Calculated properties

With DFT-PBEsol, we obtain for ordered NbHfGe0.5Si0.5 in #99 a mean density of states in a window of roughly ±0.2 eV centred on E_F of 0.672 states/eV per atom, an isotropic shear modulus μ (Hill approximation) of 50.42 GPa, a VRH-averaged elastic modulus E of 136.6 GPa, an elastic stiffness c11 of 194.5 GPa, an elastic stiffness c12 of 171.7 GPa and an elastic stiffness c13 of 89.94 GPa.

With r²SCAN+SOC, we obtain for TaNb4C2N3 in #187 a mean density of states in a window of roughly ±0.2 eV centred on E_F of 0.419 states/eV per atom.

With DFT (r2SCAN), we obtain for SnAgNi2 in #194 (in the unit cell of Ni2InSn) a mean density of states in a window of roughly ±0.2 eV centred on E_F of 0.635 states/eV per atom.

With DFT (r2SCAN), we obtain for ZnTi in #129 (in the unit cell of TiAg) a mean density of states in a window of roughly ±0.2 eV centred on E_F of 0.872 states/eV per atom.

With GAM, we obtain for Al2ZnCu3 in #123 a mean density of states in a window of roughly ±0.2 eV centred on E_F of 0.216 states/eV per atom, an elastic stiffness c11 of 99.01 GPa, an elastic stiffness c12 of 98.28 GPa, an elastic stiffness c13 of 111.7 GPa, an elastic stiffness c33 of 123.5 GPa and an elastic stiffness c44 of 120.3 GPa.

Calculations on Ta5TiC3 in #146 with hybrid DFT (HSE06) yield a mean density of states in a window of roughly ±0.2 eV centred on E_F of 0.245 states/eV per atom.

Calculations on ordered In0.5Ga0.5SbSeTe2 in #6 with BEEF-vdW yield a mean density of states in a window of roughly ±0.2 eV centred on E_F of 0.141 states/eV per atom.

With DFT-PBEsol, we obtain for AlNb2C in #166 (+3% biaxial strain parallel to (0001), zero out-of-plane strain) a mean density of states in a window of roughly ±0.2 eV centred on E_F of 0.522 states/eV per atom, an average Fermi velocity of 4.250 10⁵ m/s, a strain energy of 32.02 meV per atom and a mean in-plane normal stress in the tension-positive convention of 10.97 GPa.

With DFT (r2SCAN), we obtain for AgPdZr4 in #97 a mean density of states in a window of roughly ±0.2 eV centred on E_F of 0.984 states/eV per atom.

With DFT-PBEsol, we obtain for CuTlTe2 in I-42d a mean density of states in a window of roughly ±0.2 eV centred on E_F of 0.126 states/eV per atom.

Calculations on VB in #62 (in the unit cell of MnB) with hybrid DFT (HSE06) yield a mean density of states in a window of roughly ±0.2 eV centred on E_F of 0.199 states/eV per atom.

Calculations on WC-type ZrTe with hybrid DFT (HSE06) yield a mean density of states in a window of roughly ±0.2 eV centred on E_F of 0.096 states/eV per atom.